formula & space group & case & functional & remark & result \\
\hline
stannite-type Cu2ZnSnSe4 & - & Hf_Sn defect, 1 in 5 & r2SCAN & - & lattice constant a 5.695 angstrom; unit cell dimension c 11.38 angstrom; average distance from the impurity site to the 4 nearest atoms 2.535 angstrom; relative variation of the volume per atom -0.264 % \\
RbTlIn2I4 & P2/m, #10 & - & r2SCAN & - & lattice constant a 8.706 angstrom; length of lattice vector b 5.028 angstrom; unit cell dimension c 8.713 angstrom \\
Zn2GeTe4 & I-42m, #121 & (101) face, 10.6 Å film & HSE06 & - & mean nearest-neighbour distance 2.584 angstrom; height difference between the highest and lowest nuclei in the film 9.652 angstrom; separation of the closest pair of atoms 2.544 angstrom \\
Ni2PbPtO6 & R3, #146 & Li_i^× defect, 40-atom cell & HISS & - & net spin magnetic moment per cell 0.062 Bohr magnetons; maximum atom-resolved spin moment 1.726 Bohr magnetons \\
TiNbTa8Mo2 & P-1, #2 & - & PET-OMat-S (machine-learned potential) & - & average volume per atom 17.7 Å³ per atom \\
Mn3Fe4 & C2/m, #12 & (110) face, 7.6 Å film & HSE06 & doubtful: the result may owe much to the strain of another method's geometry & DOS within ~0.2 eV of EF 0.357 states/eV per atom; spin polarisation near the Fermi level -37.55 % \\
Co3Cu5 & R-3m, #166 & (11-20) face, 4.9 Å film & PBEsol & - & DOS within ~0.2 eV of EF 0.882 states/eV per atom; spin polarisation near the Fermi level -50.39 %; maximum atom-resolved spin moment 1.840 Bohr magnetons \\
ScCuSSe & C2/m, #12 & (100) face, 18.6 Å film & vdW-DF3-opt1 & doubtful: it includes the strain energy of another functional's geometry & surface energy 0.49 J/m^2 \\
Na2PbMnCl6 & R3, #146 & Mn_Cl^× defect (site 2 of 2), 30-atom cell, from the pure elements & r2SCAN & - & E_form 5.16 eV \\
RbSO4F & P-1, #2 & P_O defect (site 4 of 4), 1 in 16 & optPBE-vdW & - & net spin magnetic moment per cell 1 Bohr magnetons; maximum atom-resolved spin moment 0.391 Bohr magnetons \\
Ta7Mo & R-3m & (11-20) surface, 6.9 Å film & HSE06 & doubtful: it includes the strain energy of another functional's geometry & surface energy 2.73 J/m^2 \\
HfNiBi & Pmma & - & r2SCAN & doubtful: the average over energy may be far from the value at the Fermi level itself, and can even change the other way & DOS within ~0.4 eV of EF 0.549 states/eV per atom \\
Ti3Bi & I4/mcm & - & PBEsol & - & compression modulus 105 GPa \\
Hf2CoN2 & I4/mmm & (001) surface, 5.8 Å film & r²SCAN+SOC & doubtful & electron work function 3.31 eV \\
HfZrNb2Se6Te2 & Pm, #6 & - & BEEF-vdW & - & calculated band gap Eg 0.00 eV \\
HfZrCr4 & F-43m & neutral Hf vacancy, 24-atom cell, from the pure elements & HSE06 & doubtful: it includes the strain energy of another functional's geometry & E_form 6.05 eV \\